DFT results

Calculations on a pair made of the H interstitial and P substituting for N (H_i–P_N) in wurtzite gallium nitride (charge +1, Cs symmetry, local vibrational mode: the highest of 6 found about its light atoms, mainly a stretch of N-H) with r2SCAN meta-GGA (remark: the structure may be metastable in r2SCAN) yield a share of the mode's kinetic energy (on the defect's H) of 0.94, a share of the mode's kinetic energy (on an N 1.02 Å from the defect's H) of 0.06 and an angle of the motion from the c axis (for the defect's H) of 16 degrees.